Calculated properties

CoPtMn₂ (#119)
functional: DFT-r2SCAN
spin polarisation in the vicinity of the Fermi level: -43.81 %
highest spin magnetic moment among all atomic sites: 3.945 Bohr magnetons

MnIrO₄ (#26)
functional: r²SCAN+D3(BJ)
remark: doubtful: differences from other cells or methods may come from unequal k-meshes, smearings or other settings
spin polarisation in the vicinity of the Fermi level: 58.74 %